1. zinc blende GaAs: GFN1-xTB (tight binding) modulus of rigidity (Hill average) 26.64 GPa, Young's modulus (Voigt–Reuss–Hill average) 69.07 GPa, elastic constant C<sub>11</sub> 82.56 GPa, elastic constant C<sub>12</sub> 43.42 GPa, elastic constant C<sub>44</sub> 32.76 GPa, ν (Hill average) 0.296 [expt.: shear modulus 46.6 GPa, Young's modulus 117 GPa, C11 118.77 GPa (β-ZnS type, single crystal, 298 K), C12 53.8 GPa (zinc blende, 300 K), C44 59 GPa (zincblende), Poisson's ratio 0.24]
2. MgAg2 [Immm], (001) surface, 17.7 Å film: EAM (force field) surface energy γ 1.1 J/m^2
3. (11-20)-oriented InGaNAs surface [P3m1], 3.7 Å film: revPBE+D3(BJ) conduction band minimum below the vacuum level 3.7 eV
4. ordered PtS<sub>0.5</sub>Se<sub>1.5</sub> [P3m1], neutral missing sulfur atom, 24-atom cell, from the pure elements: SevenNet-l3i5 (machine-learned potential) (remark: doubtful: it includes the strain energy of another functional's geometry) defect formation energy 0.8 eV
5. (100)-oriented ThCoSi<sub>3</sub> surface [I4mm], 8.3 Å film: r²SCAN work function Φ 3.8 eV
6. Si<sub>4</sub>GeC<sub>3</sub> [P-43m]: rSCAN (remark: doubtful) electronic DOS in a window of about ±0.4 eV centered on the Fermi energy 0.087 states/eV per atom
7. HfPtSSe3 [Cm], sheet, 2 layers: GGA-PBEsol (remark: doubtful) conduction band minimum below the vacuum level 4.9 eV
8. ordered SrAl<sub>0.25</sub>Ga<sub>0.75</sub>SiH [P3m1]: GGA-PBEsol mixing enthalpy with respect to P3m1 SrAlSiH and P3m1 SrGaSiH 1.533 meV atom⁻¹
9. Cd2HgS3 [P3m1]: HSE06@PBE calculated widest DOS gap near the Fermi level E<sub>F</sub> 1.173 eV, calculated gap between the highest occupied and lowest unoccupied levels 1.173 eV
10. (111)-oriented fcc Al surface, 7.0 Å film: MS2 calculated energy gap 0.0 eV [expt.: bulk Al (Fm-3m): band gap 0 eV (a metal, no gap)]
11. ordered Sc<sub>0.25</sub>In<sub>0.25</sub>Al<sub>0.5</sub>N [P3m1], neutral missing aluminum atom (site 2 of 2), 32-atom cell, from the pure elements: vdW-DF-C09 (remark: doubtful: it includes the strain energy of another functional's geometry) defect formation energy 9.0 eV
12. HfSeTe [P3m1], 2D sheet, 2 layers: optB88-vdW (remark: doubtful) work function Φ 5.0 eV